Compound & Symmetry & System & Theory & Remark & Result \\
\hline
Si(100)-(2×1), with one H on each dimer atom, then modified (H replaced by F: 3.4 per nm²) & - & recoil ejection of SiF from the surface, kick along the outward normal to the group SiF as a whole, which has 3 Si-Si bonds to the surface and whose Si lies 1.51 Å below the highest atom, 1.18 nm² cell at 0 K, one trajectory after a recoil of 8.689 eV & r²SCAN molecular dynamics & - & magnetic moment summed over the atomic spheres of the SiF at 8.8 fs 0.00 Bohr magnetons; magnetic moment summed over the atomic spheres of the SiF at 19.3 fs 0.00 Bohr magnetons; magnetic moment summed over the atomic spheres of the SiF at 29.8 fs 0.16 Bohr magnetons; magnetic moment summed over the atomic spheres of the SiF at 44.8 fs 0.00 Bohr magnetons; magnetic moment summed over the atomic spheres of the SiF at 61.3 fs 0.00 Bohr magnetons; magnetic moment summed over the atomic spheres of the SiF at 79.3 fs 0.00 Bohr magnetons \\
gaseous MoCpF⁻ & - & doublet, anion of: (cyclopentadienyl)fluoromolybdenum & ωB97X-D3(BJ) & - & net atomic charge of molybdenum in the Hirshfeld scheme 0.06 e; total Hirshfeld charge of the cyclopentadienyl group -0.67 e; net atomic charge of fluorine in the Hirshfeld scheme -0.39 e; Hirshfeld atomic spin population of molybdenum 0.87; Hirshfeld spin population on the Cp ligand 0.13; Hirshfeld atomic spin population of fluorine 0.00 \\
amorphous In-Ga-Zn oxide (In:Ga:Zn = 3:1:2) & - & O atom (bonded to 2 In and 2 Zn; 3.29 Å from the defect) at interstitial H (charge -1; as a hydroxyl; nearest metals Zn at 2.4 Å, Zn at 2.4 Å, Zn at 2.6 Å, In at 2.6 Å and In at 2.7 Å) & HSE06 on r²SCAN geometries & such values missed their lab check; a learned potential made the glass; it may ionize in a larger cell; metals trap two of the electrons, and in HSE06 such forms are almost never as stable as charge +1 & oxygen-17 quadrupolar coupling C_Q 3.40 MHz \\
aqueous [TiO(OH)4]²⁻ & - & distorted square pyramidal, singlet & B3LYP-D4/C-PCM with no outer waters & - & r(Ti-oxo) 1.699 Å; Ti–O(hydroxo) bond length 1.986 Å \\
the Σ9 (114)[1-10] symmetric tilt grain boundary in rock-salt TaC & - & - & PBEsol & not checked against measurements & W$_{sep}$ 3.49 J m-2 \\
amorphous Al2O3 with 7.2 OH per nm² & - & reaction O-H* + MoO2Cl2 → O-MoO2Cl* + HCl at a full inhibitor layer of tris(dimethylamino)(methyl)silane (bound by SiMe(NMe2)3 + H* → SiC5H15N2* + C2H7N; 1.8 per nm²), 1.11 nm² cell & r²SCAN+rVV10 & one patch of a glass that a learned potential made; other bonds change too; the slab has a lower form & TS bond length of the reacting H–Cl pair 1.45 Å; TS bond length of the reacting Mo–O pair 1.92 Å; TS bond length of the reacting O–H pair 1.34 Å; TS bond length of the reacting Mo–Cl pair 2.82 Å \\
3C-Ag & - & substitutional chromium impurity (Cr$_{\mathrm{Ag}}$) & PBEsol & this method missed its lab check & trace of the relaxation volume tensor -1.0 Å³; dE_f/dε for biaxial strain in the (111) plane, tension positive 8 meV/%; formation energy change per unit tensile strain under [100] uniaxial stress 1 meV/% \\
the reaction PF* → F* + P* on Al-terminated RuAl(100) & - & - & rev-vdW-DF2 & this method missed its lab check; no saddle, as the path falls straight to the products & energy of the highest point on the proposed path relative to the adsorbed reactant 0.16 eV \\
Pca2_1 HfO$_2$ (001) slab in vacuum (6 cation layers) & - & bulk P ∥ c, 1×2 cell, 2 × [OH⁻(ads) on the +P face, H⁺(ads) on the −P face] + 1 Ca_Hf + 1 V_O per 52 Å² cell, central layers doped & PBEsol on r²SCAN+rVV10 geometries & not checked against measurements & solution energy (taking up rock-salt CaO and giving off monoclinic HfO2) -0.201 eV per Ca \\
ligand redistribution CuI(g) + AlH$_3$(g) → CuH(g) + AlH$_2$I(g) & - & - & collision-limit rate theory on r²SCAN-D4//ωB97X-D3(BJ) & not checked against measurements; no saddle was found, and the real rate may be far lower; the pair may be trapped as a complex & upper-bound log₁₀[k$_∞$(100 °C)/(cm³ molec⁻¹ s⁻¹)] -9.6; upper-bound log₁₀[k$_∞$(200 °C)/(cm³ molec⁻¹ s⁻¹)] -9.5; upper-bound log₁₀[k$_∞$(300 °C)/(cm³ molec⁻¹ s⁻¹)] -9.5; upper-bound log₁₀[k$_∞$(400 °C)/(cm³ molec⁻¹ s⁻¹)] -9.4 \\
B on N's site in free-standing monolayer h-BN & - & - & rev-vdW-DF2 & the conduction band edge is a weakly bound state; such values missed their lab check & (0/+1) charge transition level below the CBM 4.92 eV; (-1/0) charge transition level below the CBM 1.39 eV \\
W(110) under 3% of biaxial compression & - & - & PBEsol & - & vacuum work function 5.03 eV \\
cubic InP & No. 216 & interstitial silicon (Si$_{\mathrm{i}}$), optimal growth conditions for doping, Si at 0 eV on a chemical-potential scale where the pure element is 0 & r²SCAN+rVV10 with HSE06 band edges & a lower state may be missing; not checked against measurements & E$_{form}$ at the VBM (q = +2) 1.47 eV; E$_{form}$ at the VBM (q = -2) 7.35 eV; formation energy ΔE$_f$ with the Fermi level at the center of the bandgap 2.88 eV \\
Ga/Nb-substituted SrHfO$_3$ in the perovskite structure (1 Hf-site Ga and 1 Hf-site Nb per 8 f.u.) & - & lowest arrangement found, stress-free, space group P-1, pseudocubic axes a ≤ b ≤ c, single domain at 0 K and fixed strain & PBEsol & the same calculation in r2SCAN+rVV10 missed its lab check & average total (electronic + ionic) dielectric constant 35.8; static relative permittivity along the a axis 36.2; static dielectric constant along b 33.9; c-axis static κ 37.2 \\
4H-SiC & P63mc & Ni on Si's site, on the 2b site with 4 C neighbours at a mean 1.89 Å & r²SCAN with HSE06 band edges & such peaks were too low in GaN; this method missed its lab check on levels & peak emission energy E$_{em}$ for electron capture at charge 0 (if radiative) 1.61 eV \\
[CdCl$_2$(OH)(H$_2$O)$_2$]⁻ in aqueous solution & - & TBP geometry, singlet & ωB97M-V/SMD//B3LYP-D4 with 12 explicit outer waters & - & total IAO charge on the outer water molecules -0.29 e \\
cubic TaN & No. 225 & sheared along [110] on (001), cell otherwise free to relax & r²SCAN & in r2SCAN the structure is unstable, or nearly so, even before it's strained & shear-induced dilatation at 35% shear strain 1.1 %; shear-induced dilatation at 38.5% shear strain 1.6 %; shear-induced dilatation at 40.2% shear strain 2.1 %; shear-induced dilatation at 42% shear strain 2.6 %; shear-induced dilatation at 42.9% shear strain 3.0 %; shear-induced dilatation at 43.8% shear strain 3.7 % \\
the gas-phase oxidative addition Pt(CH3)2(cod) + Si2H6 → Pt(SiH3)2(CH3)2(cod) & - & cod: 1,5-cyclooctadiene & ωB97M-V//ωB97X-D3(BJ) & this method missed its lab check on activation energies & activation enthalpy ΔH‡ at 298 K for the singlet pathway from isolated reactants 67.7 kJ/mol \\
gaseous IrF2(NH2) & - & name: amidodifluoroiridium & B2GP-PLYP-D3(BJ)//ωB97X-D3(BJ) & not checked against measurements & vertical EA 0.88 eV; adiabatic electron affinity (AEA) 1.94 eV; vertical detachment energy (VDE) of the anion 2.64 eV \\
OH-terminated amorphous Ta$_2$O$_5$ (4.7 OH nm⁻²) & - & reaction Hf(OtBu)4 → Hf(OtBu)3* + OtBu* (Hf(OtBu)4 = tetrakis(tert-butoxo)hafnium), 1.27 nm² supercell, gas pressure 10 Pa & transition-state theory on optB88-vdW//r²SCAN+rVV10 & r2SCAN+rVV10 missed its lab check on sticking probabilities; crowded by its periodic images; one patch of a glass that a learned potential made; the slab has a lower form; with estimated vibrations & log10 of the first-order rate constant for reaction of the adsorbed species, in s⁻¹, at 250 °C 3.9 \\
amorphous oxide of In and Zn in the atomic ratio 1:2 & - & Zn atom (bonded to 4 O; 3.15 Å from the defect) at interstitial H (charge -1; as H on metal; nearest metals In at 1.9 Å, In at 1.9 Å, In at 3.1 Å, Zn at 3.1 Å and Zn at 3.2 Å) & r²SCAN & not checked against measurements; a learned potential made the glass; usually not the lowest form at this charge; without the cell's charged background, about 0.2 eV higher per unit of positive charge; with the core hole its sign may differ & initial-state ΔBE(Zn 1s) vs. the Zn mean in the defect-free film 0.37 eV; initial-state ΔBE(Zn 1s) vs. the same atom without the defect -0.03 eV \\
amorphous InGaZnO4 (cooled at 270 K/ps) & - & Zn atom (bonded to 4 O; 3.29 Å from the defect) at interstitial H (charge -1; as H on metal; nearest metals In at 1.8 Å, Zn at 2.1 Å, In at 2.8 Å, Ga at 3.1 Å and Zn at 3.3 Å) & r²SCAN & not checked against measurements; a learned potential made the glass; usually not the lowest form at this charge; includes a lasting rearrangement of the glass; without the cell's charged background, about 0.2 eV higher per unit of positive charge; with the core hole its sign may differ & initial-state ΔBE(Zn 1s) vs. the Zn mean in the defect-free film 0.34 eV; initial-state ΔBE(Zn 1s) vs. the same atom without the defect 0.05 eV \\
polar orthorhombic (Pca21) ZrO2 with uncompensated vacancies on 1.56% of the O sites & - & (111) film at 0% biaxial strain, Zr32O63 cell & PBEsol & not checked against measurements & a lattice parameter 5.252 Å; b 5.052 Å; unit-cell edge c 5.062 Å \\
bare copper(111) & - & reaction [CH2S]H* + RuO4 → [CH2S]ORuO2(OH)* at a full inhibitor layer of methanethiol (bound by MeSH → CH3S* + ½ H2; 6.1 per nm²), 1.48 nm² surface unit cell & r²SCAN+rVV10 & - & TS bond length of the reacting H–O pair 1.03 Å; TS bond length of the reacting C–O pair 2.76 Å; TS bond length of the reacting C–H pair 1.71 Å \\